First-principles data

Calculations on an In atom (neighbours O at 2.03, 2.06, 2.09 and 2.10 Å; nearest metal Zn at 2.94 Å; 3.07 Å from the defect) at interstitial H (charge +1; as a hydroxyl; nearest metals In at 2.6 Å, In at 2.7 Å, In at 3.0 Å, In at 3.1 Å and In at 3.1 Å) in amorphous In-Zn oxide (In:Zn = 2:1) with DFT (r2SCAN) (remark: not checked against measurements; a learned potential made the glass; includes a lasting rearrangement of the glass; without the cell's charged background, about 0.2 eV higher per unit of positive charge; with the core hole its sign may differ) yield an initial-state In 1s binding-energy shift (relative to its element's mean in the defect-free film) of -0.07 eV and an initial-state In 1s binding-energy shift (relative to the same atom without the defect) of 0.35 eV.
Calculations on an In atom (bonded to 6 O; 3.41 Å from the defect) at interstitial H (charge -1; as H on metal; nearest metals In at 1.8 Å, In at 2.0 Å, In at 3.0 Å, In at 3.4 Å and Ga at 3.5 Å) in amorphous indium gallium oxide with an atomic In:Ga ratio of 2:1 with DFT (r2SCAN) (remark: not checked against measurements; a learned potential made the glass; usually not the lowest form at this charge; includes a lasting rearrangement of the glass; without the cell's charged background, about 0.2 eV higher per unit of positive charge; with the core hole its sign may differ) yield an initial-state In 1s binding-energy shift (relative to its element's mean in the defect-free film) of 0.09 eV and an initial-state In 1s binding-energy shift (relative to the same atom without the defect) of -0.12 eV.
With DFT (r2SCAN), we obtain for an In atom (bonded to 5 O; 2.54 Å from the defect) at interstitial H (charge -1; as a hydroxyl; nearest metals In at 2.5 Å, In at 2.6 Å, In at 2.8 Å, In at 2.8 Å and In at 3.0 Å) in amorphous In2O3 (remark: not checked against measurements; a learned potential made the glass; it may ionize in a larger cell; metals trap two of the electrons, and in HSE06 such forms are almost never as stable as charge +1; includes a lasting rearrangement of the glass; without the cell's charged background, about 0.2 eV higher per unit of positive charge; with the core hole its sign may differ) an initial-state In 1s binding-energy shift (relative to its element's mean in the defect-free film) of 0.14 eV and an initial-state In 1s binding-energy shift (relative to the same atom without the defect) of 0.30 eV.
Calculations on an In atom (bonded to 5 O and 1 H; to 6 O without the defect; 1.94 Å from the defect) at an O vacancy holding one H (charge -1; as H on metal; the missing O was bonded to 1 In, 1 Ga and 2 Zn; nearest metals Zn at 1.6 Å, Zn at 1.8 Å, Ga at 2.2 Å, In at 2.3 Å and Zn at 2.6 Å) in a-In–Ga–Zn–O with cation ratio In:Ga:Zn = 1:3:6 with DFT (r2SCAN) (remark: not checked against measurements; a learned potential made the glass; it may ionize in a larger cell; metals trap two of the electrons, and in HSE06 such forms are almost never as stable as charge +1; without the cell's charged background, about 0.2 eV higher per unit of positive charge; with the core hole its sign may differ) yield an initial-state In 1s binding-energy shift (relative to its element's mean in the defect-free film) of 0.02 eV and an initial-state In 1s binding-energy shift (relative to the same atom without the defect) of -0.16 eV.
With DFT (r2SCAN), we obtain for an In atom (bonded to 5 O; to 4 O without the defect; 3.50 Å from the defect) at interstitial H (charge -1; as H on metal; nearest metals In at 1.8 Å, Zn at 2.1 Å, Ga at 2.7 Å, Zn at 3.1 Å and Ga at 3.5 Å) in a-In–Ga–Zn–O with cation ratio In:Ga:Zn = 3:2:1 (remark: not checked against measurements; a learned potential made the glass; usually not the lowest form at this charge; without the cell's charged background, about 0.2 eV higher per unit of positive charge; with the core hole its sign may differ) an initial-state In 1s binding-energy shift (relative to its element's mean in the defect-free film) of -0.31 eV and an initial-state In 1s binding-energy shift (relative to the same atom without the defect) of -0.23 eV.
Calculations on an In atom (neighbours O at 2.14, 2.16, 2.19, 2.26, 2.32 and 2.37 Å; nearest metal Zn at 3.03 Å; 2.49 Å from the defect) at interstitial H (charge +1; as a hydroxyl; nearest metals Zn at 2.3 Å, In at 2.5 Å, In at 2.5 Å, In at 2.7 Å and In at 2.8 Å) in amorphous indium zinc oxide with an atomic In:Zn ratio of 1:3 with DFT (r2SCAN) (remark: not checked against measurements; a learned potential made the glass; without the cell's charged background, about 0.2 eV higher per unit of positive charge; with the core hole its sign may differ) yield an initial-state In 1s binding-energy shift (relative to its element's mean in the defect-free film) of 0.43 eV and an initial-state In 1s binding-energy shift (relative to the same atom without the defect) of 0.41 eV.
With DFT (r2SCAN), we obtain for an In atom (bonded to 5 O; 3.69 Å from the defect) at interstitial H (charge -1; as H on metal; nearest metals In at 1.8 Å, In at 1.9 Å, In at 3.0 Å, In at 3.5 Å and Zn at 3.6 Å) in amorphous indium zinc oxide with an atomic In:Zn ratio of 5:1 (remark: not checked against measurements; a learned potential made the glass; usually not the lowest form at this charge; without the cell's charged background, about 0.2 eV higher per unit of positive charge; with the core hole its sign may differ) an initial-state In 1s binding-energy shift (relative to its element's mean in the defect-free film) of -0.33 eV and an initial-state In 1s binding-energy shift (relative to the same atom without the defect) of -0.21 eV.
Calculations on an In atom (bonded to 6 O; 2.61 Å from the defect) at interstitial H (charge -1; as a hydroxyl; nearest metals In at 2.6 Å, In at 2.6 Å, In at 2.9 Å, In at 3.2 Å and In at 3.5 Å) in amorphous indium gallium oxide with an atomic In:Ga ratio of 3:1 with DFT (r2SCAN) (remark: not checked against measurements; a learned potential made the glass; metals trap two of the electrons, and in HSE06 such forms are almost never as stable as charge +1; without the cell's charged background, about 0.2 eV higher per unit of positive charge; with the core hole its sign may differ) yield an initial-state In 1s binding-energy shift (relative to its element's mean in the defect-free film) of 0.30 eV and an initial-state In 1s binding-energy shift (relative to the same atom without the defect) of 0.13 eV.